r2SCAN predicts that ScPdAs [F-43m] has a density of 6.64 g/cm³, an energy above competing phases of 70 meV/atom and a cohesive energy of 4.80 eV/atom.

PBEsol predicts that Ta6AlBi [#99] has a density of 14.30 g/cm³, an energy above competing phases of 50 meV/atom and a states at Fermi level of 0.66 per eV per atom.

r2SCAN predicts that Na2Y2Cu(BO3)3 [#46] has a density of 4.05 g/cm³ and a cohesive energy of 6.13 eV/atom.

r2SCAN+rVV10 gives NaSiSe2 [#10] a density of 3.45 g/cm³, an energy above competing phases of 16 meV/atom and a cohesive energy of 3.68 eV/atom.

r2SCAN gives Cr3Os2Ag2 [I4/mmm] a density of 11.92 g/cm³, an energy above competing phases of 216 meV/atom, a cohesive energy of 4.42 eV/atom and a states at Fermi level of 0.43 per eV per atom.

r2SCAN+U gives CoSc2O4 [Fd-3m] a density of 4.22 g/cm³ and an energy above competing phases of 35 meV/atom.

r2SCAN+rVV10 predicts that LiBiSe2 [#166] has a density of 6.51 g/cm³, an energy above competing phases of -21 meV/atom and a cohesive energy of 3.22 eV/atom.

r2SCAN+U gives Ni23RuO24 [#164] a density of 6.89 g/cm³ and an energy above competing phases of 46 meV/atom.

r2SCAN gives Rb2PbO3 [Pnma] a density of 5.78 g/cm³, an energy above competing phases of -44 meV/atom and a cohesive energy of 3.47 eV/atom. Experimentally, Rb2PbO3 (Pnma) has a density of 5.84 g/cm³ (single crystal, X-ray density, X-ray diffraction).

r2SCAN gives KBa7Sc4Nb4O24 [#215] a density of 5.76 g/cm³, an energy above competing phases of 19 meV/atom, a cohesive energy of 6.43 eV/atom and a states at Fermi level of 0.36 per eV per atom.

r2SCAN gives La17ZrZn17AlSi18 [Pmm2] a density of 5.65 g/cm³, an energy above competing phases of 27 meV/atom, a cohesive energy of 4.13 eV/atom and a states at Fermi level of 0.57 per eV per atom.

r2SCAN predicts that Li5AlF8 [#26] has a density of 2.65 g/cm³, an energy above competing phases of 32 meV/atom and a cohesive energy of 4.68 eV/atom.

r2SCAN predicts that CsHf2N3 [#164] has a density of 9.64 g/cm³, an energy above competing phases of 4 meV/atom and a cohesive energy of 6.10 eV/atom.

r2SCAN predicts that LaAlN2 [#152] has a density of 5.50 g/cm³, an energy above competing phases of 0 meV/atom and a cohesive energy of 5.87 eV/atom.

r2SCAN predicts that NiB144O23 [P3m1] has a density of 2.67 g/cm³, an energy above competing phases of 8 meV/atom and a cohesive energy of 6.40 eV/atom.

r2SCAN gives BaRu2Ga8 [#55] a density of 7.46 g/cm³, a cohesive energy of 3.81 eV/atom and a states at Fermi level of 0.32 per eV per atom.

r2SCAN+rVV10 gives D019 WIr3 a density of 22.04 g/cm³, an energy above competing phases of -67 meV/atom, a cohesive energy of 8.17 eV/atom and a states at Fermi level of 0.49 per eV per atom.

r2SCAN+U predicts that FeTi11O24 [#71] has a density of 4.27 g/cm³ and an energy above competing phases of 30 meV/atom.

r2SCAN+U predicts that VWO5 [#2] has a density of 5.79 g/cm³ and an energy above competing phases of 9 meV/atom.

r2SCAN gives Ru2HfGa [#166] a density of 12.31 g/cm³, a cohesive energy of 6.09 eV/atom and a states at Fermi level of 0.484 per eV per atom.

r2SCAN gives ZnAl [#166] a density of 5.03 g/cm³, an energy above competing phases of 24 meV/atom, a cohesive energy of 2.51 eV/atom and a states at Fermi level of 0.29 per eV per atom.

r2SCAN gives Hf2ZrNbWC5 [#160] a density of 11.07 g/cm³, an energy above competing phases of 42 meV/atom, a cohesive energy of 7.86 eV/atom and a states at Fermi level of 0.29 per eV per atom.

r2SCAN gives Th2N2Te [#137] a density of 7.98 g/cm³, an energy above competing phases of 133 meV/atom and a cohesive energy of 6.68 eV/atom. In the lab, Th2N2Te (U2N2Sb type, I4/mmm) shows a density of 9.44 g/cm³ (X-ray density, X-ray diffraction).

r2SCAN gives Na2B5C2N3 [#5] a density of 2.10 g/cm³, an energy above competing phases of -1 meV/atom and a cohesive energy of 6.02 eV/atom.

r2SCAN predicts that Ba2Zn(BO3)2 [#12] has a density of 5.33 g/cm³, an energy above competing phases of 17 meV/atom and a cohesive energy of 5.91 eV/atom.

r2SCAN+U gives Ti3SnO8 [#65] a density of 4.97 g/cm³ and an energy above competing phases of 28 meV/atom.

r2SCAN0 predicts that MnAl7Nb8O31F [Pm] has a density of 4.41 g/cm³.

r2SCAN gives Hf2ReRh [#123] a density of 15.54 g/cm³, a cohesive energy of 7.18 eV/atom and a states at Fermi level of 0.293 per eV per atom.

r2SCAN predicts that Hf2Zr6C7 [P4332] has a density of 7.90 g/cm³, an energy above competing phases of -2 meV/atom, a cohesive energy of 7.68 eV/atom and a states at Fermi level of 0.26 per eV per atom.

r2SCAN+rVV10 gives NaCl-type ZrP a density of 5.52 g/cm³, an energy above competing phases of 43 meV/atom, a cohesive energy of 6.29 eV/atom and a states at Fermi level of 0.45 per eV per atom. Measurements on it find a density of 5.43 g/cm³ (α, X-ray).

r2SCAN+rVV10 gives Ta10S21 [#51] a density of 6.76 g/cm³, an energy above competing phases of 25 meV/atom, a cohesive energy of 5.93 eV/atom and a states at Fermi level of 0.31 per eV per atom.

r2SCAN gives BaCa4Pt2In [#12] a density of 5.61 g/cm³, an energy above competing phases of 26 meV/atom, a cohesive energy of 3.76 eV/atom and a states at Fermi level of 0.42 per eV per atom.